Crystal	Symmetry	System	Method	Remark	Result
GeSiN$_2$O	Cc	(010)-oriented surface, 8.5 Å thick	HSE06	-	calculated bandgap energy 3.9 eV
Zn$_2$Cd$_5$Se$_3$Te$_4$	P1	Mg dopant on a Cd site (Mg$_{Cd}$) (site 5 of 5), substitution level 1/10	HSE06	-	ΔE$_{sub}$ -1.1 eV
Fe$_4$Sc$_3$Ge$_2$Si$_2$	Immm	-	PBEsol	not the ground state	N(E) within ~0.4 eV of E$_F$ 0.903 states/eV per atom; spin polarization near the Fermi level -36.22 %; largest single-site spin moment (m$_{max}$) 1.522 Bohr magnetons
In$_2$Ag$_8$Mg	C2/m	(110)-oriented surface, 8.1 Å thick	MS-PBEl	-	N(E) within ~0.2 eV of E$_F$ 0.306 states/eV per atom
Sn$_2$In$_2$Ag$_5$	P$\bar{1}$	(001)-oriented surface, 11.2 Å thick	HISS	doubtful: it includes the strain energy of another functional's geometry	specific surface energy 0.7 J m⁻²
C49 HfSi$_2$	-	Ga dopant on a Si site (Ga$_{Si}$) (next to 6 Hf and 2 Si), 2.78% Ga doping	r2SCAN	-	N(E) within ~0.4 eV of E$_F$ 0.210 states/eV per atom
MnTlLi$_2$Br$_6$	P$\bar{1}$	(100)-oriented surface, 15.6 Å thick	HSEsol	-	net spin moment 0.4 μB per atom
FeTlBr$_3$	Pnma	(010)-oriented surface, 7.6 Å thick	HISS	-	largest single-site spin moment (m$_{max}$) 3.611 Bohr magnetons
Al$_3$AgNi	R3m	(11$\bar{2}$0)-oriented surface, 8.5 Å thick	HSE12s	doubtful: it includes the strain energy of another functional's geometry	specific surface energy 1.1 J m⁻²
Ga$_2$MnV$_3$C$_2$	P3m1	-	PBEsol	-	N(E) within ~0.4 eV of E$_F$ 0.653 states/eV per atom; spin polarization near the Fermi level 8.61 %; G$_{Hill}$ 124.3 GPa; Hill Young's modulus E$_H$ 306.2 GPa; elastic tensor component C$_{11}$ 348.7 GPa; elastic tensor component C$_{12}$ 93.44 GPa
InSb$_5$Te$_9$	P3m1	neutral Te monovacancy (V$_{Te}$) (site 3 of 9), 45-atom supercell	B3LYP	-	calculated largest energy gap near the Fermi level 0.822 eV; calculated highest occupied to lowest unoccupied eigenvalue gap 0.822 eV
Al$_6$MoTi	P4/mmm	-	HSE06	-	N(E) within ~0.4 eV of E$_F$ 0.166 states/eV per atom
ZrFeBr$_6$	C2/m	-	HSE06	doubtful	calculated largest energy gap near the Fermi level 3.320 eV
TiMoSe4	-	sheet	v2-sregTM	-	N(E) within ~0.4 eV of E$_F$ 0.591 states/eV per atom
Zn$_4$Cu$_3$PdLa$_2$	P$\bar{4}$m2	Co dopant on a Cu site (Co$_{Cu}$) (5-fold site), substitution level 1/12	HSE06	-	N(E) within ~0.4 eV of E$_F$ 0.563 states/eV per atom
RhBaGe$_3$	I4mm	(100)-oriented surface, 6.8 Å thick	r2SCAN	-	work function φ 3.5 eV